Calculated properties

BeZnS2 (No. 26), (010)-oriented surface, 6.3 Å film
functional: LDA
valence band maximum below the vacuum level: 6.30 eV

TiP2O6F2 (No. 164), two-dimensional crystal, 3 layers
functional: mTASK
valence band maximum below the vacuum level: 8.10 eV

Li2EuGeS4 (I-42m), (100) surface, 13.0 Å film
functional: HSE06
valence band maximum below the vacuum level: 5.93 eV

Ga2Al2AsSb3 (Cm), (010) surface, 8.5 Å film
functional: HSE06
valence band maximum below the vacuum level: 5.20 eV

perovskite LuGaO3, (100)-oriented surface, 11.0 Å film
functional: r2SCAN+rVV10
valence band maximum below the vacuum level: 6.55 eV

CsRhSe2 (No. 164), (11-20)-oriented surface, 7.7 Å film
functional: PBEsol
valence band maximum below the vacuum level: 3.14 eV

MgCd2S3 (Cmc21), (010) surface, 3.5 Å film
functional: optPBE-vdW
valence band maximum below the vacuum level: 6.13 eV

scandium thiophosphate, two-dimensional crystal
functional: HSE06
valence band maximum below the vacuum level: 7.21 eV

In3GaTe4, sheet
functional: PBEsol
remark: doubtful
valence band maximum below the vacuum level: 5.48 eV

Pb3SeTe2 (No. 71), (001)-oriented surface, 20.1 Å film
functional: MGGAC
valence band maximum below the vacuum level: 5.00 eV

SnGe2SeTe2 (Cm), (010) surface, 4.2 Å film
functional: HSE06
valence band maximum below the vacuum level: 4.79 eV

MgVI4 (No. 10), two-dimensional crystal, 1 layer
functional: HISS
valence band maximum below the vacuum level: 7.15 eV

lanthanum orthovanadate (No. 125), (100)-oriented surface, 5.7 Å film
functional: HSE06
valence band maximum below the vacuum level: 8.08 eV

CsPbAs (No. 160), (010)-oriented surface, 6.5 Å film
functional: r2SCAN+rVV10
valence band maximum below the vacuum level: 3.19 eV

orthorhombic gadolinium indate, (001)-oriented surface, 8.3 Å film
functional: PBEsol
valence band maximum below the vacuum level: 5.85 eV

Ga5P2Sb3 (R3m), (11-20) surface, 6.2 Å film
functional: TASK
valence band maximum below the vacuum level: 5.04 eV

InGaSe2 (No. 51), two-dimensional crystal, 1 layer
functional: LDA
valence band maximum below the vacuum level: 5.77 eV

Te2Se, neutral tellurium vacancy (3-fold site) in a sheet, 48-atom cell
functional: r2SCAN
remark: doubtful
valence band maximum below the vacuum level: 5.75 eV

MgCdHg3S5 (No. 160), (11-20)-oriented surface, 6.2 Å film
functional: PBEsol+D3
valence band maximum below the vacuum level: 5.52 eV

MgZrN2 (I41/amd), (101) surface, 16.0 Å film
functional: PBEsol
valence band maximum below the vacuum level: 4.23 eV

Ba2SrB2O6 (No. 12), (100)-oriented surface, 8.5 Å film
functional: N12
valence band maximum below the vacuum level: 3.93 eV

Ca3SeC3 (P-6m2), (11-20) surface, 10.1 Å film
functional: LDA
valence band maximum below the vacuum level: 3.49 eV

perovskite sodium iron trifluoride, (100)-oriented surface, 8.5 Å film
functional: HISS
remark: doubtful: this k-mesh is coarse for a metal
valence band maximum below the vacuum level: 6.40 eV

CaZnSbH (R3m), (11-20) surface, 6.4 Å film
functional: r2SCAN
valence band maximum below the vacuum level: 4.47 eV